First-principles data

Ni_4/CH₃–Si(111) (one CH₃ on each top-layer Si atom) (lowest-energy 2D structure, lying flat) was studied in r2SCAN+rVV10 (remark: an atom lies within the surface; the lowest form lies wholly beneath the top layer; the flat form isn't level), where its shortest distance to a surface Si atom equals 2.25 Å, its total Bader charge of the cluster equals -1.40 e and its adhesion energy from a single-point free-cluster reference at the supported geometry (positive if bound) equals 13.03 eV.